DFT (r2SCAN) predicts that TiWNbC3 (space group P3m1) has a lattice constant a of 3.104 Å, a lattice constant c of 7.614 Å, a density of 9.426 g/cm³ and a mean distance to the nearest neighbour of 2.187 Å.